compound; symmetry; functional; remark; net magnetization [μB per atom]
C6LiN2NaTa7; #156; DFT (r2SCAN); -; 0.00
Al8Cu9Rh; #166; DFT (r2SCAN); -; 0.00
Au7Li; #139; DFT (r2SCAN); -; 0.00
AlBaO4Sm; #19; DFT (r2SCAN); 4f moments left out; 0.00
B24Ba70K3O72P23; #12; DFT (r2SCAN); -; 0.00
Fe4Si2Zr; #58; DFT (r2SCAN); the magnetic order is undecided; 1.33
Ni20Sn3B6; Fm-3m; DFT (r2SCAN); -; 0.00
InO6Pa2; #164; r²SCAN+rVV10; -; 0.00
HgMnO6Te; #149; r²SCAN+U; -; 0.33
Ba2Cu3O6; #94; DFT (r2SCAN); the magnetic order is undecided; 0.09
orthorhombic Fe2Mo3O12; -; r²SCANh; -; 0.00
CaMg17Y; #160; DFT (r2SCAN); -; 0.00